First-principles data

crystal	system	method	remark	result
bare Ru(0001)	inhibitor layer of aniline (bound by aniline → C6H6N* + ½ H2), 1.57 nm² cell, 0.6 molecules per nm²	r²SCAN+rVV10	-	mean length of the N-Ru bonds to the surface 2.11 Å; mean length of the C-Ru bonds to the surface 2.30 Å; mean Bader charge of a molecule's largest adsorbed fragment -0.60 e; change in the cell's dipole moment from the uninhibited surface (positive if its positive end points outward) 0.53 e Å
O-site vacancy in a low-density amorphous InGaZnO₄ model (4.75 g/cm³)	mean over sites	DD-PBE0	a learned potential made the glass; not checked against measurements	transition level below conduction band (+2/0) 1.05 eV; transition level below conduction band (+2/0, after any downhill hop at each charge) 0.91 eV; transition level below conduction band (+2/0, with both charges kept at one site) 1.13 eV
dissociation step *Al(CH₃)₃Cl → *Al(CH₃)₂Cl + *CH₃ on the (110) facet of CoAl terminated by both Al and Co	-	r²SCAN+rVV10//rev-vdW-DF2	the same calculation in rev-vdW-DF2 missed its lab check; no saddle, as the path falls straight to the products; the slab's lower magnetic state isn't used; further bonds break past the saddle	energy of the proposed path's top above the adsorbed reactant 0.09 eV
Si substituting for Co at the coincidence interface of B20 CoSi(001) with N-terminated TiN(111)	one antisite atom per 1.15 nm², matched at 6:15 surface cells, rotated by 0°, TiN strained by 1.5% and -2.4%	r²SCAN	not checked against measurements; an idealized interface, with no sites tried inside the TiN; may not be fully relaxed; the host has moments that may be an artifact; the interface was relaxed in a higher electronic state	free-surface segregation energy from a substitutional site in bulk CoSi (negative if bound) (antisite atom on the TiN fracture surface) -4.03 eV
bare molybdenum(110)	reaction [C4H9S]* + Mo(PhEt)2 → [C4H9S]Mo(PhEt)* + PhEt (Mo(PhEt)2 = bis(ethylbenzene)molybdenum) at a full inhibitor layer of butanethiol (bound by BuSH → C4H9S* + ½ H2; 5.9 per nm²), less one molecule per cell,, 1.54 nm² cell, gas at 10 Pa	transition-state theory on rev-vdW-DF2//r²SCAN+rVV10	not checked against measurements; from a constrained structure, not a true saddle; its electronic state is in doubt; with estimated vibrations	log10 of the rate constant of the reaction from the adsorbed state in s⁻¹ (250 °C) -39.6
o-Hf₀.₅Zr₀.₅O₂ (Pca2₁, polar)	(101) film at +3% biaxial strain, one quasi-random Hf16Zr16O64 cell	LDA	not checked against measurements	lattice constant a 5.208 Å; lattice constant b 5.147 Å; lattice constant c 5.030 Å
free-standing (110) slab of tetragonal (P42/nmc) HfO₂ with 7 cation layers	indexed on a 3.6 × 3.6 × 5.2 Å cell, bare, held to its symmetry	r²SCAN+rVV10	not checked against measurements; keeps its phase only while its symmetry is held	mean bond length in cation layer 1 (counted from the surface, mean of both faces) 2.068 Å; mean bond length in cation layer 2 (counted from the surface, mean of both faces) 2.136 Å; mean bond length in cation layer 3 (counted from the surface, mean of both faces) 2.146 Å; mean bond length in cation layer 4 (counted from the surface, mean of both faces) 2.140 Å
decomposition CH₂CHCH₂* → CH₂CCH₂* + H* over Ni-terminated δ-Ni₂Si(100), indexed with b < a < c	-	rev-vdW-DF2	not checked against measurements	reaction energy (each species adsorbed separately) 0.74 eV
alpha-alumina	zinc incorporated on the aluminum sublattice complexed with carbon incorporated on the aluminum sublattice, charge +2, C1 symmetry, local vibrational mode: the 2nd highest of 3	RPBE at r²SCAN's lattice	its lab check passed, but had no case like this	harmonic wavenumber 1340 cm-1
α-cristobalite SiO2(101) with 4.9 single silanols per nm²	Cl atom (bonded to Ge; accepting an H bond from O; one of 2 alike) of intact adsorbed GeCl2, coverage 0.61 per nm²	r²SCAN ΔSCF on r²SCAN+rVV10 geometries	its lab check passed, but had no case like this	core-level Cl 2p3/2 binding energy (from the vacuum level of the adsorbate-free surface, calibrated to one measured line) 204.59 eV
breakup of the free diatomic anion SeBr⁻ into Se⁻ and a neutral bromine atom	-	ωB97M-V//ωB97X-D3(BJ)	not checked against measurements	dissociation energy at 0 K 2.66 eV
the gas-phase reaction ZrF4(PMe3) → ZrF4 + PMe3	-	ωB97M(2)//PBE0-D3(BJ)	not checked against measurements	bond dissociation enthalpy at 298 K 80.4 kJ/mol
free-standing ZrO₂ slab (parent phase: polar orthorhombic Pca21, orientation: (010), cation layers: 6)	polar axis c, with 1 × (O replaced by 2 F) on each face per 27 Å² cell	HSE06 on r²SCAN+rVV10 geometries	not checked against measurements; the k-mesh can miss a band edge	ionisation energy (mean of both faces) 9.74 eV; electron affinity (mean of both faces) 4.14 eV; calculated band gap (counting any surface states) 5.60 eV
perovskite CaTiO3	stress-free, space group Pnma	r²SCAN+rVV10	not checked against measurements	share of O in the valence band edge 0.96; share of Ti in the conduction band edge 0.94; share of O in the conduction band edge 0.05
amorphous In-Ga-Zn-O (In:Ga:Zn = 10:1:1)	hydroxyl's H at interstitial H (charge +1)	HSE06 on r²SCAN geometries	such values missed their lab check, which had only other elements; a learned potential made the glass; some sites aren't minima in HSE06; some sites include a lasting rearrangement of the glass	size of the quadrupole coupling C_Q of ²H (mean over 15 sites) 0.236 MHz; size of the quadrupole coupling C_Q of ²H (lowest of 15 sites) 0.120 MHz; size of the quadrupole coupling C_Q of ²H (highest of 15 sites) 0.284 MHz; scatter (1σ) of the size of the quadrupole coupling C_Q of ²H (over 15 sites) 0.049 MHz; size of the quadrupole coupling C_Q of ²H (mean over the 4 sites where its O is bonded to 2 In) 0.259 MHz; size of the quadrupole coupling C_Q of ²H (mean over the 4 sites where its O is bonded to 2 In and 1 Zn) 0.226 MHz
bare platinum(111)	ethanol adsorbed, 1.07 nm² cell	r²SCAN+rVV10	its electronic state is in doubt	molecular adsorption energy (negative if bound) -0.83 eV
reaction Ir(acac)3* + O* → Ir(acac)2* + CH3C(O)2CHC(CH3)O* on Ir(111)	acac: acetylacetonate	rev-vdW-DF2	this method puts whole depositions too far uphill	reaction energy (each species adsorbed separately) -0.84 eV
gas-phase dissociative ionization e⁻ + V(OMe)2 → V(OMe)⁺ + OCH3 + 2 e⁻	-	r²SCAN-D4//ωB97X-D3(BJ)	not checked against measurements	thermochemical threshold energy at 0 K 11.13 eV
HCOOH on CH₂CHCH₂/Rh(111) at a precoverage of 3.0 CH₂CHCH₂/nm²	1.01 nm² cell	r²SCAN+rVV10//rev-vdW-DF2	the same calculation in rev-vdW-DF2 missed its lab check on clean surfaces; the slab's lower magnetic state isn't used	adsorption energy (negative if bound) -0.74 eV
silicon (Si)	carbon interstitial complexed with a substitutional gallium impurity, charge 0, C2v symmetry, local vibrational mode: the highest of 2	HSE06 at r²SCAN's lattice	-	harmonic wavenumber (64-site cell, one k-point) 967 cm-1
amorphous In-Zn mixed oxide with a molar In-to-Zn ratio of 1:3	Zn atom (neighbours O at 1.89, 1.90 and 1.95 Å; H at 1.74 Å; nearest metal Zn at 2.70 Å; 1.74 Å from the defect) at interstitial H (charge 0; as H on metal; nearest metals Zn at 1.7 Å, Zn at 1.9 Å, In at 2.1 Å, In at 2.7 Å and Zn at 3.1 Å)	HSE06 on r²SCAN geometries	a learned potential made the glass; the structure isn't a minimum in HSE06; the isotropic part lacks core polarization; this form is never the stable one in HSE06	isotropic ⁶⁷Zn hyperfine coupling -36.4 MHz; principal ⁶⁷Zn hyperfine value (smallest in size) -19.7 MHz; principal ⁶⁷Zn hyperfine value (middle in size) -41.1 MHz; principal ⁶⁷Zn hyperfine value (largest in size) -48.4 MHz
gas-phase dissociation InHMe → InMe + H	-	r²SCAN-D4//ωB97X-D3(BJ)	not checked against measurements	bond dissociation energy at 0 K 1.51 eV
a free-standing (210) film of 26 cation layers cut from rock salt (Fm-3m) MgO	bare	r²SCAN on r²SCAN+rVV10 geometries	not checked against measurements	surface energy (mean of both faces) 1.86 J/m²; energy relative to the bulk rock salt (Fm-3m) phase 175.5 meV per cation; magnitude of the difference between its faces' vacuum levels 0.00 eV
aqueous conversion of [AgCl(H2O)3] (tetrahedral, singlet) to [AgCl(H2O)2] (T-shaped, singlet)	balanced by liquid water	ωB97M-V/SMD//B3LYP-D4 with 12 explicit outer waters and a learned potential's vibrations	not checked against measurements; unsure by about 10 kJ/mol	standard Gibbs energy change at 25 °C 20.0 kJ/mol